Relaxed structures from a DFT study of the aqueous cleavage of the Zr-N bond of Zr(OH)3-NH2 (a cluster model of the oxidised surface of a nitride of Zr) by acid hydrolysis with H3O⁺; 3 further explicit waters, hydrolysis

They can include metastable forms and fragments. Learned potentials proposed many of the starting structures.

The products' complex (14 H, 1 N, 7 O and 1 Zr atoms, charge +1, singlet), relaxed in B3LYP-D4 in a continuum of water:
23
pbc="F F F"
O 1.487 1.803 2.118
Zr 0.095 0.825 1.064
O 1.218 -0.846 0.534
O -0.294 -0.518 2.969
N 0.557 0.237 -2.939
O 0.34 1.807 -0.71
O -1.509 -0.598 0.102
O 0.109 -2.128 -1.45
O -1.579 1.733 1.731
H 0.69 -1.816 -0.693
H 2.119 -0.935 0.875
H -1.165 -0.479 3.394
H -0.163 0.458 -3.635
H 1.48 0.319 -3.378
H -0.105 2.649 -0.887
H 0.484 0.902 -2.116
H 0.42 -0.734 -2.588
H -2.294 -0.185 -0.289
H -1.161 -1.247 -0.557
H -0.061 -1.458 2.912
H 0.191 -3.092 -1.5
H -2.463 1.424 1.968
H 1.605 1.88 3.074
